{"compound": "ordered Mg0.5Cd0.5Cl2", "system": "ultrathin sheet, εyy = +4%, other strain components zero, y in-plane and ⊥ shortest lattice vector", "method": "PBEsol", "remark": "without LO-TO splitting", "highest Γ-point phonon frequency [cm^-1]": 324}